| compound | symmetry | system | theory | remark | isotropic ¹⁷⁷Hf hyperfine coupling a [MHz] | axial ¹⁷⁷Hf hyperfine coupling b (A∥ = a + 2b) [MHz] |
|---|---|---|---|---|---|---|
| monoclinic HfO2 | P21/c | Nb on Hf's site next to a vacancy of O, charge +2, spin 1/2, on the O site with 3 Hf at a mean 2.08 Å, about C1 symmetry, nucleus: Hf with 6 O at 2.02 to 2.21 Å, 3.47 Å from the atom with the most spin | HSE06 | hardly checked against measurements for such a metal; the isotropic part lacks core polarization | 11.9 | 5.24 |